{"compound": "Hf2Zr3N4", "space_group": "P-3m1", "system": "under 12 GPa pressure", "method": "MACE-MPA-0 (machine-learned potential)", "cell volume per atom [Å3/atom]": 12.6}
{"compound": "TaNb2WS8", "space_group": "P-6m2", "method": "rev-vdW-DF2", "density of states within about 0.4 eV of the Fermi energy [states/eV per atom]": 0.532}
{"compound": "cubic LaAlO3", "system": "biaxially strained by +2% in the (001) plane, cell otherwise fixed", "observed": "unstrained LaAlO3 (perovskite, R-3c): band gap 5.6 eV", "method": "LDA (VWN)", "theoretical minimum direct energy gap [eV]": 3.364}
{"compound": "Ti5CrMn6", "space_group": "Immm", "method": "LDA (VWN)", "density of states within about 0.4 eV of the Fermi energy [states/eV per atom]": 0.964}